Computed values

Q: What does rev-vdW-DF2 give for BiInS2 (P3m1) (fixed AgBiS2 cell)?
A: The average distance from each atom to its closest neighbor is 2.684 Å and the mean distance d_avg of the 4 nearest atoms from the In site is 2.691 Å.

Q: What does DFT (LDA) give for GaYN2 (P3m1)?
A: The harmonic mean of the directional hole effective masses is 3.465 m_e.